Calculated properties

a-InGaZnO$_{4}$, O atom (neighbours Ga at 1.92 Å (which has 5 O), Zn at 1.92 Å (3 O), Zn at 1.97 Å (4 O); 3.32 Å from the defect) at an O vacancy (charge 0; the missing O was bonded to 1 In, 1 Ga and 2 Zn; nearest metals Ga at 1.8 Å, In at 2.3 Å, Zn at 2.5 Å, Zn at 2.5 Å and Zn at 3.2 Å), broadening of 1 eV, energy axis shifted so the ZnO peak matches experiment; r2SCAN with a full core hole (remark: not checked against measurements; a learned potential made the glass); O K-edge XANES peak height (absolute cross section, peak 1 of 2): 1.14 Mb; oxygen K-edge photoabsorption cross section at peak 2 of 2: 0.68 Mb